Relaxed structures from a DFT study of the reaction InMe3 → InMe2* + Me* (dissociative adsorption) on bare GaN(10-10)

They can include metastable forms, forms that only their symmetry keeps from distorting, and reference structures, such as a clean host or a free molecule. Many lattices were held, and may come from another functional. Learned potentials proposed many of the starting structures, and made any amorphous part.

A slab (3 C, 48 Ga, 9 H, 1 In and 48 N atoms), relaxed in r2SCAN+rVV10 with the first 48 atoms held:
109
Lattice="10.8451 0 0 -4.9375 9.0948 0 0 0 27.5" pbc="T T F"
N 8.517 0.959 6
N 0.464 2.475 6
N 3.256 3.991 6
N 6.048 5.507 6
N -2.005 7.022 6
N 0.787 8.538 6
Ga 1.319 0.9 6.248
Ga 4.111 2.416 6.248
Ga 6.903 3.932 6.249
Ga -1.15 5.448 6.248
Ga 1.642 6.964 6.248
Ga 4.434 8.479 6.248
Ga 6.825 0.746 6.797
Ga -1.228 2.262 6.797
Ga 1.564 3.777 6.797
Ga 4.356 5.293 6.797
Ga -3.697 6.809 6.797
Ga -0.904 8.325 6.797
N 3.105 0.939 6.881
N 5.898 2.455 6.882
N -2.156 3.97 6.882
N 0.637 5.486 6.881
N 3.429 7.002 6.882
N -4.624 8.518 6.882
N 7.118 0.207 8.729
N -0.935 1.723 8.729
N 1.857 3.238 8.729
N 4.649 4.754 8.729
N -3.404 6.27 8.729
N -0.612 7.786 8.729
Ga -0.011 0.02 8.779
Ga 2.781 1.536 8.779
Ga 5.574 3.052 8.779
Ga -2.48 4.567 8.779
Ga 0.313 6.083 8.779
Ga 3.105 7.599 8.779
N 1.699 0.199 9.649
Ga 8.215 1.515 9.622
N 4.491 1.715 9.649
Ga 0.162 3.03 9.622
N 7.283 3.232 9.65
Ga 2.955 4.546 9.622
N -0.77 4.747 9.649
Ga 5.746 6.062 9.622
N 2.023 6.262 9.649
Ga -2.306 7.578 9.622
N 4.815 7.778 9.649
Ga 0.486 9.093 9.622
Ga 1.383 0.754 11.488
N 8.51 0.961 11.482
Ga 4.201 2.286 11.487
N 0.461 2.473 11.479
Ga 6.97 3.776 11.531
N 3.259 3.993 11.479
Ga -1.084 5.307 11.511
N 6.051 5.504 11.489
Ga 1.728 6.827 11.511
N -2.001 7.028 11.488
Ga 4.511 8.342 11.52
N 0.799 8.537 11.47
N 3.105 0.943 12.331
Ga 1.536 3.831 12.33
Ga 6.793 0.767 12.392
Ga 9.593 2.292 12.355
N 8.666 3.996 12.422
Ga 4.343 5.321 12.366
N 0.612 5.525 12.399
Ga -3.708 6.841 12.358
N 3.425 7.027 12.413
Ga -0.877 8.339 12.384
N -4.627 8.555 12.437
N 5.856 2.475 12.451
Ga 2.83 1.513 14.136
N 7.114 0.203 14.225
N 1.875 3.209 14.199
N -0.918 1.71 14.261
N 4.663 4.709 14.272
Ga 0.316 6.081 14.337
N -3.394 6.265 14.27
Ga 3.111 7.601 14.34
N -0.58 7.803 14.266
Ga 0.004 0.01 14.362
Ga 5.552 2.969 14.406
Ga 8.364 4.532 14.359
Ga 8.125 1.648 14.884
Ga 0.092 3.196 14.865
Ga 2.863 4.688 14.876
Ga 5.654 6.206 14.893
Ga -2.349 7.724 14.882
N -0.777 4.76 15.147
N 2.023 6.266 15.114
N 1.746 0.268 15.169
N 4.399 1.648 15.226
N 7.261 3.224 15.175
N 4.818 7.795 15.163
Ga 5.464 0.006 15.315
In 2.93 1.263 16.962
C 1.166 8.646 17.128
H 2.257 8.551 17.091
H 1.245 3.52 17.277
H 2.951 4 17.335
H -1.546 7.684 17.513
H 0.785 7.69 17.489
C 2.237 3.217 17.627
H 5.852 0.332 17.852
C -1.903 8.528 18.114
H -2.925 8.315 18.44
H 2.201 3.229 18.72
H -1.254 8.598 18.988
